DFT results

HSEsol run on In4Ga4As4Bi3Sb [R3m] (remark: doubtful: it includes the strain energy of another functional's geometry) finished: energy of mixing from InGaAsBi and InGaAsSb in the R3m structure = 2.401 meV/atom